Compound	Symmetry	Case	Theory	Result
ScTiFe4	F-43m	(100) surface plane, outermost layer Sc, subsurface 2 Fe and, on the other side, outermost layer 2 Fe, subsurface Ti	r2SCAN	mean surface energy γ 2.42 J m⁻²; average tensile surface stress (τ11 + τ22)/2 1.7 N/m
NbRh	P4/mmm	(100) surface plane, outermost layer Rh, subsurface Nb and, on the other side, outermost layer Nb, subsurface Rh	r2SCAN	mean surface energy γ 2.60 J m⁻²; average tensile surface stress (τ11 + τ22)/2 1.5 N/m
NaZn13-type LaCu13	-	(111) surface plane, outermost layer half a plane of Cu, subsurface La and, on the other side, outermost layer half a plane of Cu, subsurface 3 Cu and Cu	r2SCAN	mean surface energy γ 1.58 J m⁻²; average tensile surface stress (τ11 + τ22)/2 0.7 N/m
double perovskite Ca2AlTaO6	-	(001) surface plane, outermost layer 2 O, subsurface AlTa and, on the other side, outermost layer Ca2O2, subsurface 2 O	r2SCAN	mean surface energy γ 1.47 J m⁻²; height of occupied surface states above the valence-band maximum (VBM) 1.11 eV; average tensile surface stress (τ11 + τ22)/2 1.9 N/m
EuCuAs	P6_3/mmc	(10-11) surface plane, outermost layer Eu, subsurface Cu and, on the other side, outermost layer Cu, subsurface As	r2SCAN	mean surface energy γ 1.06 J m⁻²; average tensile surface stress (τ11 + τ22)/2 0.1 N/m
Ti2ZnC	P63/mmc	(0001) surface, ending in Ti over C and, on the other side, ending in Zn over Ti	r2SCAN	mean surface energy γ 1.80 J m⁻²; average tensile surface stress (τ11 + τ22)/2 0.8 N/m
Fe15Ge	Cmmm	(001) surface, ending in Fe3Ge over 4 Fe and, on the other side, ending in 4 Fe over 4 Fe and 4 Fe	r2SCAN	mean surface energy γ 2.20 J m⁻²; average tensile surface stress (τ11 + τ22)/2 1.9 N/m
Ca6MgAl	I4/mmm	(101) surface plane, outermost layer Ca, subsurface Mg and, on the other side, outermost layer Ca, subsurface Ca and Al	r2SCAN	mean surface energy γ 0.64 J m⁻²; average tensile surface stress (τ11 + τ22)/2 0.5 N/m
Zr2Ni2Sn	P4/mbm	(110) surface plane, outermost layer 2 Sn, subsurface Zr and, on the other side, outermost layer Zr, subsurface Ni	r2SCAN	mean surface energy γ 1.84 J m⁻²; average tensile surface stress (τ11 + τ22)/2 1.6 N/m
VMoAs2	Pmc21	(001) surface, ending in As over Mo and, on the other side, ending in As over V	r2SCAN	mean surface energy γ 1.90 J m⁻²; average tensile surface stress (τ11 + τ22)/2 1.3 N/m
Gd5Y11O24	P1	(01-1) surface plane, outermost layer O, subsurface GdO, O and Y2O and, on the other side, outermost layer Y3O3, subsurface GdO3	r2SCAN	mean surface energy γ 1.30 J m⁻²; height of occupied surface states above the valence-band maximum (VBM) 0.33 eV; energy separation of unfilled surface states below the conduction-band bottom 0.64 eV; average tensile surface stress (τ11 + τ22)/2 0.3 N/m
Ca2CrNbO6	P2_1/c	(001) surface plane, outermost layer Ca2O2, subsurface 2 O and, on the other side, outermost layer 2 O, subsurface CrNb	r2SCAN+U	mean surface energy γ 1.42 J m⁻²; height of occupied surface states above the valence-band maximum (VBM) 0.59 eV; average tensile surface stress (τ11 + τ22)/2 0.9 N/m
Sr2PtCuP2	P-6m2	(10-11) surface plane, outermost layer half a plane of Sr, subsurface Pt and, on the other side, outermost layer half a plane of Sr, subsurface Cu	r2SCAN	mean surface energy γ 0.99 J m⁻²; average tensile surface stress (τ11 + τ22)/2 0.3 N/m
Y9In3N2	P-3m1	(10-11) surface, ending in Y3In3 over Y6N2 and, on the other side, ending in Y6N2 over Y3In3	r2SCAN	mean surface energy γ 1.07 J m⁻²; average tensile surface stress (τ11 + τ22)/2 1.6 N/m
body-centered cubic silver(I) phosphate	-	(211) surface plane, outermost layer 2 O, subsurface Ag and, on the other side, outermost layer O, subsurface Ag	r2SCAN	mean surface energy γ 0.54 J m⁻²; height of occupied surface states above the valence-band maximum (VBM) 0.17 eV; average tensile surface stress (τ11 + τ22)/2 0.3 N/m
Ni2NbAl	Fm-3m	(111) surface, ending in Ni over Nb and, on the other side, ending in Al over Ni	r2SCAN	mean surface energy γ 2.39 J m⁻²; average tensile surface stress (τ11 + τ22)/2 0.4 N/m
TiW5	Cmmm	(110) surface plane, outermost layer Ti, subsurface W and, on the other side, outermost layer W, subsurface W, W, W and W	r2SCAN	mean surface energy γ 3.56 J m⁻²; average tensile surface stress (τ11 + τ22)/2 2.9 N/m
LaYAg2Sn2	P3m1	(10-10) surface plane, outermost layer Y (out of LaY), subsurface AgSn and, on the other side, outermost layer La (out of LaY), subsurface AgSn	r2SCAN	mean surface energy γ 1.32 J m⁻²; average tensile surface stress (τ11 + τ22)/2 -0.6 N/m
Sc6Ru7Al16	Fm-3m	(111) surface plane, outermost layer 3 Al, subsurface Al and, on the other side, outermost layer 3 Sc, subsurface 3 Al	r2SCAN	mean surface energy γ 1.88 J m⁻²; average tensile surface stress (τ11 + τ22)/2 1.2 N/m
SrPdSnGe2	I4mm	(101) surface plane, outermost layer Sr, subsurface Ge and, on the other side, outermost layer Ge, subsurface Sn	r2SCAN	mean surface energy γ 0.86 J m⁻²; average tensile surface stress (τ11 + τ22)/2 1.1 N/m
SrZn2AlGe	Imm2	(001) surface plane, outermost layer half a plane of Sr, subsurface Ge and, on the other side, outermost layer half a plane of Sr, subsurface Zn	r2SCAN	mean surface energy γ 1.18 J m⁻²; average tensile surface stress (τ11 + τ22)/2 1.0 N/m
Zr2NiPdCu2In2	P-4m2	(100) surface plane, outermost layer ZrPdCuIn, subsurface ZrNiCuIn and, on the other side, outermost layer ZrNiCuIn, subsurface ZrPdCuIn	r2SCAN	mean surface energy γ 1.66 J m⁻²; average tensile surface stress (τ11 + τ22)/2 1.9 N/m
Mg2Ni3Si	R-3m	(01-12) surface plane, outermost layer Mg, subsurface 2 Ni and, on the other side, outermost layer NiSi, subsurface Mg	r2SCAN	mean surface energy γ 1.90 J m⁻²; average tensile surface stress (τ11 + τ22)/2 1.5 N/m
MgTa2S4	Imm2	(010) surface, ending in 2 S over 2 Ta and, on the other side, ending in Mg over 2 S	r2SCAN	mean surface energy γ 0.85 J m⁻²; average tensile surface stress (τ11 + τ22)/2 -0.4 N/m
Y3Co4B4N3	I4/mmm	(101) surface plane, outermost layer Co, subsurface B, N and Y and, on the other side, outermost layer Y, subsurface Co, B, N and Y	r2SCAN	mean surface energy γ 2.68 J m⁻²; average tensile surface stress (τ11 + τ22)/2 1.9 N/m
Ba3ZrRuO7	I4mm	(103) surface, ending in O over Ba and ZrO and, on the other side, ending in O over RuO	r2SCAN	mean surface energy γ 1.28 J m⁻²; average tensile surface stress (τ11 + τ22)/2 0.6 N/m
CaNi2Al8	Pbam	(110) surface, ending in 2 Al (out of 3 Al) over Al and, on the other side, ending in Al over Al (out of 3 Al) and Al	r2SCAN	mean surface energy γ 1.20 J m⁻²; average tensile surface stress (τ11 + τ22)/2 1.7 N/m
La2CuGe6	Amm2	(100) surface plane, outermost layer CuGe4, subsurface La2Ge2 and, on the other side, outermost layer La2Ge2, subsurface CuGe4	r2SCAN	mean surface energy γ 1.05 J m⁻²; average tensile surface stress (τ11 + τ22)/2 0.4 N/m
MgZn3	R-3m	(0001) surface plane, outermost layer MgZn2, subsurface 3 Zn and, on the other side, outermost layer 3 Zn, subsurface Mg	r2SCAN	mean surface energy γ 0.91 J m⁻²; average tensile surface stress (τ11 + τ22)/2 2.4 N/m
La2NiRhGe4	Amm2	(001) surface plane, outermost layer half a plane of Ge, subsurface Ge and La and, on the other side, outermost layer half a plane of Ge, subsurface La	r2SCAN	mean surface energy γ 1.44 J m⁻²; average tensile surface stress (τ11 + τ22)/2 0.5 N/m
Y3Ag2Au	P4/mmm	(001) surface, ending in Ag over Y and, on the other side, ending in Y over Au	r2SCAN	mean surface energy γ 1.22 J m⁻²; average tensile surface stress (τ11 + τ22)/2 0.5 N/m
CaCuAuSi2	I-4m2	(101) surface, ending in Cu over Si and, on the other side, ending in Ca over Au	r2SCAN	mean surface energy γ 1.17 J m⁻²; average tensile surface stress (τ11 + τ22)/2 0.4 N/m